Computed values

| Formula | Symmetry | Functional | ρ_calc [g/cm3] | Decomposition energy (negative if stable) [meV per atom] | E_coh [eV atom⁻¹] | Total DOS at the Fermi energy [per eV per atom] |
|---|---|---|---|---|---|---|
| Ge1 Mn3 Ta2 | No. 194 | r²SCAN | 11.90 | -11 | 5.14 | 0.75 |
| Ga2 N1 Ti4 | No. 123 | r²SCAN | 5.76 | 121 | 5.04 | 0.53 |